Computed values

Compound	Symmetry	Case	Functional	Result
rhombohedral ordered KCl0.5I0.5	No. 166	-	DFT-LDA	mean atomic volume 33.6 Å³/atom
tetragonal AlMoCo6	No. 123	-	PET-OMat-S (machine-learned potential)	bulk modulus B_0 186 GPa
L10 PtZn	P4/mmm	+1% biaxial strain in the (001) plane	DFT (PBE)	minimum optical phonon frequency ω_min at the Γ point (imaginary modes negative) 151.2 cm-1
rock salt HfN	No. 225	-	rSCAN	DOS near E_F (about ±0.2 eV) 0.295 states/eV per atom; avg. Fermi velocity v_F 11.16 10⁵ m/s